an isolated pair of neutral P and Mo atoms (lowest electronic state found, relative to the separate atoms) was studied in scalar-relativistic ωB97M-V (remark: not checked against measurements), where its energy relative to the separated atoms at R = 0.5 Å equals 1187.0 eV, its energy relative to the separated atoms at R = 0.6 Å equals 677.4 eV, its energy relative to the separated atoms at R = 0.7 Å equals 417.6 eV, its energy relative to the separated atoms at R = 0.8 Å equals 266.4 eV, its energy relative to the separated atoms at R = 0.9 Å equals 170.1 eV and its energy relative to the separated atoms at R = 1 Å equals 107.3 eV. Within scalar-relativistic MP2, the Sc + Hg system (two neutral atoms in free space) (ΔE = E_pair − ΣE_atom, lowest electronic state identified) (remark: not checked against measurements) is found to have an energy relative to the separated atoms at R = 1.1 Å of 112.7 eV, an energy relative to the separated atoms at R = 1.2 Å of 75.08 eV, an energy relative to the separated atoms at R = 1.3 Å of 50.77 eV, an energy relative to the separated atoms at R = 1.4 Å of 34.70 eV, an energy relative to the separated atoms at R = 1.5 Å of 24.01 eV and an energy relative to the separated atoms at R = 1.6 Å of 16.78 eV.